Calculated properties

LaAsO₄ (#180) / r2SCAN0 / theoretical least direct gap: 7.57 eV / density: 4.40 g/cm³ / energy above competing phases: 47 meV/atom
ordered TlTa₀.₅Nb₀.₅O₃ (#74) / hybrid DFT (HSE06) / theoretical least direct gap: 1.99 eV / theoretical band gap with spin-orbit coupling: 0.91 eV / density: 8.56 g/cm³ / energy above competing phases: 23 meV/atom